Calculated properties

r2SCAN run on tetragonal Co4CsGdSi4 (P4/mmm) finished: density = 5.80 g/cm³, cohesive energy = 4.60 eV atom⁻¹, Fermi-level density of states = 0.39 per eV per atom
r²SCAN+rVV10 run on Ag2CdSnSe2S2 (Pc) finished: density = 5.39 g/cm³, ΔE vs. competing phases = 16 meV atom⁻¹, cohesive energy = 3.25 eV atom⁻¹
r2SCAN run on orthorhombic Cu9O2 (Immm) finished: density = 7.84 g/cm³, ΔE vs. competing phases = 120 meV atom⁻¹, cohesive energy = 3.86 eV atom⁻¹, Fermi-level density of states = 0.24 per eV per atom
PBEsol run on orthorhombic Nb7O20V (Immm) finished: density = 4.37 g/cm³, ΔE vs. competing phases = 23 meV atom⁻¹
r2SCAN run on MnFe4CoSb4 (I-4) finished: density = 7.28 g/cm³, ΔE vs. competing phases = 209 meV atom⁻¹, cohesive energy = 3.57 eV atom⁻¹, Fermi-level density of states = 0.53 per eV per atom
r2SCAN run on KZr3N4 (R-3m) finished: density = 5.60 g/cm³, ΔE vs. competing phases = 17 meV atom⁻¹, cohesive energy = 6.26 eV atom⁻¹, Fermi-level density of states = 0.18 per eV per atom
r2SCAN run on perovskite calcium titanium oxide (Pnma) finished: density = 4.05 g/cm³, ΔE vs. competing phases = -32 meV atom⁻¹, cohesive energy = 6.51 eV atom⁻¹; vs measured: density 4.1 g/cm³ (orthorhombic phase II, 298 K)
r²SCAN+rVV10 run on VSbO4 (C2/c) finished: density = 5.12 g/cm³, ΔE vs. competing phases = 87 meV atom⁻¹, cohesive energy = 5.24 eV atom⁻¹; vs measured: VSbO4 (P42/mnm): density 5980 kg/m³
r²SCAN+U run on rhombohedral MgNiO6ScTa (R3) finished: density = 6.16 g/cm³, ΔE vs. competing phases = 28 meV atom⁻¹
r2SCAN run on cubic Tl2SiF6 (thallium(I) hexafluorosilicate) (Fm-3m) finished: density = 6.08 g/cm³, ΔE vs. competing phases = -53 meV atom⁻¹, cohesive energy = 4.44 eV atom⁻¹; vs measured: density 5.72 g/cm³
r²SCAN+U run on monoclinic CaGeMnO5 (C2/c) finished: density = 4.50 g/cm³, ΔE vs. competing phases = 11 meV atom⁻¹
r2SCAN run on cubic Ni16Si7Yb6 (Fm-3m) finished: density = 9.23 g/cm³, ΔE vs. competing phases = 16 meV atom⁻¹, cohesive energy = 4.70 eV atom⁻¹, Fermi-level density of states = 1.35 per eV per atom
r2SCAN run on monoclinic Cl6LuTm (C2) finished: density = 3.79 g/cm³, ΔE vs. competing phases = 0 meV atom⁻¹
r²SCAN+U run on orthorhombic Fe2O5Y (Pbam) finished: density = 5.17 g/cm³, ΔE vs. competing phases = 35 meV atom⁻¹
r²SCAN+rVV10 run on alpha-bismuth(III) selenide finished: density = 7.48 g/cm³, ΔE vs. competing phases = -72 meV atom⁻¹, cohesive energy = 3.08 eV atom⁻¹; vs measured: density 7.51 g/cm³ (298 K), cohesive energy 2.62 eV per atom (heats of formation)
r2SCAN run on Li2Y4W7O22 (P3) finished: density = 7.79 g/cm³, cohesive energy = 6.61 eV atom⁻¹
r²SCAN+rVV10 run on rhombohedral NRa2 (R-3m) finished: density = 6.78 g/cm³, ΔE vs. competing phases = -53 meV atom⁻¹, cohesive energy = 3.14 eV atom⁻¹, Fermi-level density of states = 0.55 per eV per atom
r2SCAN run on hexagonal InN3Y4 (P63/mmc) finished: density = 5.95 g/cm³, ΔE vs. competing phases = 31 meV atom⁻¹, cohesive energy = 5.76 eV atom⁻¹, Fermi-level density of states = 0.22 per eV per atom
r²SCAN+rVV10 run on CsPt3IrTe2S6 (P-3m1) finished: density = 6.28 g/cm³, ΔE vs. competing phases = 35 meV atom⁻¹, cohesive energy = 4.41 eV atom⁻¹
r²SCAN+rVV10 run on rhombohedral Ca3TeO6 (calcium orthotellurate) (R-3) finished: density = 4.11 g/cm³, ΔE vs. competing phases = 8 meV atom⁻¹, cohesive energy = 5.30 eV atom⁻¹
r²SCAN+rVV10 run on tetragonal Cs2MgTe2 (P42/mcm) finished: density = 4.14 g/cm³, ΔE vs. competing phases = 36 meV atom⁻¹, cohesive energy = 2.93 eV atom⁻¹
r2SCAN run on cubic CGe2RhTa3 (Fd-3m) finished: density = 13.37 g/cm³, cohesive energy = 6.94 eV atom⁻¹, Fermi-level density of states = 0.413 per eV per atom
r2SCAN run on triclinic K2NbO6Ta (P-1) finished: density = 4.58 g/cm³, ΔE vs. competing phases = 57 meV atom⁻¹, cohesive energy = 6.11 eV atom⁻¹
r²SCAN+rVV10 run on trigonal AlNi2Se4 (P-3m1) finished: density = 5.65 g/cm³, ΔE vs. competing phases = 58 meV atom⁻¹, cohesive energy = 4.02 eV atom⁻¹, Fermi-level density of states = 0.26 per eV per atom